First-principles data

Task: estimate the RPBE//rev-vdW-DF2 result for the elementary step CH₃N(CH₃)CHC(CH₂)O* + * → CH₃N(CH₂)CHC(CH₂)O* + H* on Cu(111).
Answer: intrinsic activation energy of the surface step, from the adsorbed reactant 0.93 eV

Task: estimate the scalar-relativistic MP2 result for an isolated pair of neutral Mg and Mo atoms (lowest electronic state found, head-on collision, by centre-of-mass energy) (remark: not checked against measurements; less sure, as one determinant describes the pair poorly).
Answer: closest-approach distance at 3 eV 1.971 angstrom, closest-approach distance at 10 eV 1.609 angstrom and closest-approach distance at 300 eV 0.723 angstrom